alpha-quartz SiO2 in P3221, S on O's site next to interstitial H, net spin 1 μB at charge 0 and 0 μB at charge -1, in a metastable form at charge -1 | HISS (remark: one charge is never the lowest (negative U)) | mass-weighted displacement ΔQ between charge states 0 and -1: 4.24 amu^½ Å | largest atomic displacement between the 0 and -1 charge states: 0.66 Å
amorphous In-Ga-Zn oxide (In:Ga:Zn = 5:1:3), Zn atom (with a share of the trapped electrons; neighbours O at 2.02, 2.02 and 2.04 Å; nearest metal In at 2.75 Å; 1.69 Å from the defect) at an O vacancy (charge 0; the missing O was bonded to 3 In and 1 Zn; nearest metals Zn at 1.7 Å, In at 2.0 Å, In at 2.2 Å, In at 2.8 Å and Zn at 3.0 Å) | r2SCAN meta-GGA (remark: a learned potential made the glass; it may ionize in a larger cell) | increase in s-electron count within the atomic sphere relative to the same atom without the defect: 0.06
β-gallium sesquioxide in C2/m, No. 12, Pb at the Ga position (PbGa), octahedral Ga site, +1 charge state, free-carrier scattering neglected, directionally averaged | PBEsol (partly with r2SCAN force constants) + T-matrix and Boltzmann transport (remark: the same calculation in r2SCAN missed its lab check on dopants that give free carriers; the defect's scattering is probably a little low) | defect concentration for a 10% reduction in lattice thermal conductivity at room temperature: 2.6e+19 cm^-3 | defect concentration for a 50% reduction in lattice thermal conductivity at room temperature: 5.5e+20 cm^-3
cubic scandium sesquioxide in Ia-3, No. 206, interstitial Ar (Arᵢ) | HSE06 hybrid DFT (remark: the carriers may be the host's own; a lower state may be missing; a charge may not be stable; the host's gap may be too narrow; this method missed its lab check) | charge-state transition level (−/2−) referenced to the VBM: 5.54 eV | charge-state transition level (−/2−) under the CBM: 0.17 eV
non-crystalline In-Ga oxide of metal composition In:Ga = 1:5, Ga atom (bonded to 5 O; 3.46 Å from the defect) at an O vacancy (charge 0; the missing O was bonded to 3 Ga; nearest metals Ga at 1.7 Å, Ga at 2.2 Å, Ga at 2.2 Å, Ga at 3.4 Å and Ga at 3.5 Å) | HSE06 on r2SCAN geometries (remark: such values missed their lab check; a learned potential made the glass; includes a lasting rearrangement of the glass) | quadrupole interaction constant C_Q of the ⁷¹Ga nucleus: 13.7 MHz
amorphous In-Ga oxide (In:Ga = 3:1), O atom (bonded to 4 In; 3.56 Å from the defect) at an O vacancy (charge 0; the missing O was bonded to 3 In and 1 Ga; nearest metals In at 1.5 Å, In at 2.4 Å, Ga at 2.5 Å, In at 2.6 Å and In at 2.8 Å) | HSE06 on r2SCAN geometries (remark: such values missed their lab check; a learned potential made the glass; it may ionize in a larger cell; includes a lasting rearrangement of the glass) | nuclear quadrupole coupling constant C_Q of ¹⁷O: 1.29 MHz
transfer of one hydrogen atom from (CH₃)₃CNH₂* to the surface, leaving (CH₃)₃CNH*, on Mo(110) initially covered with 2.3 EtCp groups/nm², A = 1.75 nm² | harmonic transition-state theory on RPBE//rev-vdW-DF2 (remark: may be too fast, as any rise to the separated fragments isn't counted; the reactant is unbound in this method, so this means little) | log10(kf/s⁻¹) at 200 °C: 2.3 | log10(kf/s⁻¹) at 300 °C: 4.1 | log10(kf/s⁻¹) at 400 °C: 5.4
4H-carborundum, vanadium at the Si position adjacent to Cl at the C position, 4H polytype, charge +1, spin 3/2, on the quasi-cubic site of C and the quasi-cubic site of Si, about Cs symmetry, nucleus: Si with 4 C at 1.85 to 1.93 Å, 2.7 Å from the atom with the most spin, mean of 2 alike | DD-PBE0 on HSE06 geometries | net unpaired spin inside the atomic Voronoi polyhedron: 0.020 electrons
monoclinic (P21/c) Hf0.5Zr0.5O2 with S on 1.56% of the anion sites, stress-free, one quasi-random Hf16Zr16O63S cell | DFT-LDA | mean static k value at fixed strain: 19.2 | ε_min^S (static, smallest principal value): 15.6 | intermediate principal clamped static permittivity ε^S: 19.8 | largest principal static εr at constant strain: 22.0
Si(100)-(2×1) in the aligned arrangement of OH and H, one of each per dimer, the OH all on the same side of the row, recoil ejection of H from the surface, H atom 0.64 Å below the topmost atom, with 1 H-Si bond to the surface, recoil along the outward surface normal, 1.18 nm² cell, 0 K | r2SCAN molecular dynamics (remark: not checked against measurements) | estimated kinetic energy remaining in the outward motion of H once free of the surface, given a recoil of 3.692 eV: 0.09 eV | estimated kinetic energy remaining in the outward motion of H once free of the surface, given a recoil of 5.186 eV: 1.64 eV
polar orthorhombic (Pca21) Hf0.5Zr0.5O2, clamped to the polar phase's (011) plane at -3% biaxial strain, in its own lowest orientation, one quasi-random Hf16Zr16O64 cell | r2SCAN+rVV10 | volume per cation site: 32.46 Å^3 | σ∥ (mean in-plane stress, tensile positive): -12.2 GPa
clean β-Si₃N₄(0001) surface, C atom (in C4F5; bonded to F and 2 C; one of 2 alike) of reacted octafluorocyclobutane (split into C4F5 (on N and Si) and 3 × F (on Si)), at a coverage of 0.67/nm² | HSE06 ΔSCF on r2SCAN+rVV10 geometries (remark: its lab check passed, but had no case like this; the surface is metastable, as it has a lower form; other products may be lower; less sure, as electrons probably drifted into a level that the hole pulls down) | binding energy Eb of the carbon 1s level with respect to the vacuum level of the surface without adsorbates (calibrated to one measured line): 294.05 eV
hydroxylated α-Al2O3(1-102), with 4.1 terminal OH and 4.1 bridging OH per nm², S atom (in C2H5S; bonded to C, and to Al of the surface; accepting 2 H bonds from O) of reacted EtSH (split into C2H5S (on Al) and H (on O)), coverage 0.82 per nm² | r2SCAN ΔSCF on r2SCAN+rVV10 geometries (remark: not checked against measurements; other products may be lower) | S 2p3/2 binding energy shift vs. S bound to H and C in gaseous EtSH: -2.39 eV | initial-state part of the S 2p3/2 shift (relative to S bonded to H and C in gaseous EtSH): -0.74 eV | final-state (screening) part of the S 2p3/2 shift (relative to S bonded to H and C in gaseous EtSH): -1.65 eV
an extra Cl atom in amorphous Al60Ti40, mean over cells, at the most stable site | r2SCAN meta-GGA (remark: a most stable site has a host atom moved to another place, and a lower one may have been missed; a learned potential made the glass) | distance from Cl to the nearest host atom: 2.36 Å | Nc of Cl: 4.7
amorphous 4:1:1 indium-gallium-zinc oxide, In atom (bonded to 6 O; 3.92 Å from the defect) at an O vacancy (charge 0; the missing O was bonded to 2 In, 1 Ga and 1 Zn; nearest metals Zn at 1.7 Å, Ga at 2.0 Å, In at 2.4 Å, In at 2.6 Å and Ga at 3.2 Å) | r2SCAN meta-GGA (remark: such values missed their lab check, which had only other elements; a learned potential made the glass) | ¹¹⁵In quadrupole coupling C_Q (eQV_zz/h): 138 MHz | asymmetry ηQ of the quadrupole coupling tensor: 0.57
interstitial Al in amorphous GeSe, q = +1, cell-to-cell mean | r2SCAN meta-GGA (remark: a learned potential made the glass) | q_Bader(Al) at the starting point of migration: 2.19 e | M_tot at the migration IS: 0.0 Bohr magnetons | nearest-neighbour distance of Al in the initial state of migration: 2.34 Å | E_strain(IS) of the amorphous host, migration: 2.04 eV
isolated slab with 8 metal-atom layers built from bulk ferroelectric Pca21 HfO₂ in the (101) orientation, polar c axis, coverage of 1 HCl per 36 Å² on each face | r2SCAN+rVV10 (remark: not checked against measurements; the bare film is only metastable; it may have no barrier to the lower form; sensitive to the arrangement of H; only metastable) | ionization potential change ΔI compared with the bare slab (bulk valence band top to vacuum level, both faces averaged): 1.41 eV
gas-phase abstraction reaction of SiCl(CH₃)₃ with SiCl₃ to give Si(CH₃)₃ and SiCl₄ | ωB97M-V//ωB97X-D3(BJ) (remark: this method missed its lab check on activation energies) | enthalpic barrier at 298 K from infinitely separated reactants along the doublet reaction path: 88.6 kJ mol⁻¹
low-density non-crystalline InGaZnO₄ (mass density 5.24 g/cm³), O atom (neighbours Zn at 2.03 Å (which has 4 O), Ga at 2.13 Å (5 O), In at 2.23 Å (6 O), In at 2.29 Å (6 O)), defect-free quenched configuration #5, spectral broadening 1 eV, measured ZnO peak used as the energy calibration standard | r2SCAN with a full core hole (remark: not checked against measurements; a learned potential made the glass) | X-ray absorption cross-section σ at O K-edge peak 1 of 2: 1.15 Mb | O K-edge absorption cross section at the 2nd of 2 peaks: 0.85 Mb
aluminium nitride, Y-Ti pair (YAl–TiAl), charge -1, spin 1, about Cs symmetry, nucleus: Al with 4 N at 1.81 to 1.92 Å, 3.32 Å from the atom with the most spin, mean of 2 alike | DD-PBE0 on HSE06 geometries | net unpaired spin inside the atomic Voronoi polyhedron: 0.009 electrons
H2O2 adsorbed on θ-TaN(0001), with a full layer of NH in the places of the next N, coverage 1.12 per nm², intact | r2SCAN+rVV10 (remark: an idealized termination) | closest H···N hydrogen-bonding contact, adsorbate O-H as donor: 2.09 Å | largest Δr(O–H) upon adsorption: 0.016 Å | largest Δr(O–O) upon adsorption: 0.002 Å
the gas-phase dissociative electron attachment e⁻ + ZnCpCl → ZnCp⁻ + Cl | CCSD(T)//ωB97X-D3(BJ) (remark: not checked against measurements) | thermochemical threshold Eth(0 K): 2.69 eV
Fe_In point defect close to the interface of amorphous HfO₂ on amorphous In₃GaZn₂O₈, within a-In₃GaZn₂O₈, 0.7 Å beyond interface 2, first shell of 6 O | TASK (remark: one site in one model; the glass itself may hold the carrier; includes a wider rearrangement of the stack) | E(+1/0) − EV, with EV of amorphous In₃GaZn₂O₈: 0.61 eV
scission of the In-O bond of In(OH)₂(H₂O)-OSn(OH)₃ by OH⁻ in aqueous medium, with In(OH)₂(H₂O)-OSn(OH)₃ a cluster model of an oxide of In, Ga, Zn or Sn such as IGZO or ITO, explicit solvation by 3 extra waters, 1 molar etchant, hydrolytic mechanism | ωB97M-V/SMD//B3LYP-D4 (remark: this method missed its lab check; includes the metal's uptake of water; the metal may hold too few waters; forms with a further bridge, which can be much lower, were left out) | relative free energy of the transition state with respect to the separated reactants, In-O scission and H transfer at 25 °C: -93.9 kJ mol⁻¹